Calculated properties

Co2GdGe2 (I4/mmm); r²SCAN; quadrupole coupling size (Co) 38.2 MHz; highest NQR line (Co) 8.18 MHz; field gradient Vzz (Ge) 7.51 ×10²¹ V/m²; field gradient's asymmetry (Ge) 0.00; quadrupole coupling size (Ge) 35.6 MHz; highest NQR line (Ge) 5.93 MHz
AgRa2F6 (Cmce); r²SCAN; other spins edge below the valence band top 0.28 eV; other spins edge above the conduction band bottom 3.40 eV
Pd9RhFe2 (P4/mmm); r²SCAN; nearest neighbours (Fe–Pd) 2.71 Å; nearest neighbours (Pd–Pd) 2.72 Å; nearest neighbours (Rh–Pd) 2.74 Å
Ga3YCa (Cmcm); r²SCAN; formation energy -0.63 eV/atom
AuPdYLa (F-43m); r²SCAN; electrons per atom (filled shells, Pd 4d) 9.3; band centre from the Fermi level (filled shells, Pd 4d) -3.14 eV; electrons per atom (filled shells, Au 5d) 9.5; band centre from the Fermi level (filled shells, Au 5d) -5.13 eV
CoAcIO6 (P312); r²SCAN; field gradient Vzz (Co) 11.0 ×10²¹ V/m²; field gradient's asymmetry (Co) 0.29; quadrupole coupling size (Co) 112 MHz; highest NQR line (Co) 23.8 MHz; field gradient Vzz (Ac) -25.0 ×10²¹ V/m²; field gradient's asymmetry (Ac) 0.05
Ti3Sn (Pm-3m); r2SCAN + spin-orbit coupling; spin magnetisation 0.63 T
Al3GaZn4Sr2 (P-4m2); r²SCAN; absorption of a small sphere in water (400 to 700 nm) 16 μm²/μm³; absorption of a small sphere in water (700 to 1350 nm) 7.1 μm²/μm³
PdClF2 (P1); r²SCAN; electrons per atom (filled shells, Pd 4d) 8.1; band centre from the valence band top (filled shells, Pd 4d) -3.25 eV; electrons per atom (filled shells, Cl 3p) 5.2; band centre from the valence band top (filled shells, Cl 3p) -2.92 eV; electrons per atom (filled shells, F 2p) 5.6; band centre from the valence band top (filled shells, F 2p) -3.92 eV
WHoO4Br (P-1); r²SCAN; bulk over shear modulus 2.21; longitudinal sound speed 3.75 km/s; transverse sound speed 2.00 km/s; mean sound speed 2.23 km/s; Debye temperature 255 K; minimum lattice thermal conductivity 0.64 W/(m K)
Bi2BeFr4 (R-3m); r2SCAN + spin-orbit coupling; valence spin splitting 0.00 meV; valence spin splitting coefficient α 0.00 eV Å; conduction spin splitting 0.00 meV; conduction spin splitting coefficient α 0.00 eV Å
Rh9MnV2 (P4/mmm); r²SCAN; plasma frequency 4.59 eV; rms Fermi velocity 3.79 ×10⁵ m/s; resistivity times mean free path 10.1 ×10⁻¹⁶ Ω m²; lowest plasma frequency 3.53 eV; highest plasma frequency 5.04 eV; resistivity times mean free path along best axis 8.37 ×10⁻¹⁶ Ω m²
HfSb2 (P4/nmm); r²SCAN; unscreened plasma energy of free electrons 4.33 eV; least unscreened plasma energy over polarisations 2.22 eV; lowest plasmon 16.82 eV; sunlight absorbed by an opaque piece 46 %; daylight through a 10 nm film 17 %; width of hyperbolic range 0.07 eV
Ru5V6Nb (Cmmm); r²SCAN; resistivity times mean free path along worst axis 10.3 ×10⁻¹⁶ Ω m²; spin polarisation of current 13 %
alpha-Zn2SiO4; r²SCAN; mean Bader basin volume (Zn) 10.6 Å³; mean Bader basin volume (Si) 2.8 Å³; mean Bader basin volume (O) 15.2 Å³
Ni3CoLa4 (Pmm2); r²SCAN; electrons per atom (filled shells, La 5d) 2.4; band centre from the Fermi level (filled shells, La 5d) -1.93 eV; electrons per atom (filled shells, La 4f) 0.2; band centre from the Fermi level (filled shells, La 4f) -1.46 eV; electrons per atom (filled shells, Co 3d) 7.9; band centre from the Fermi level (filled shells, Co 3d) -1.67 eV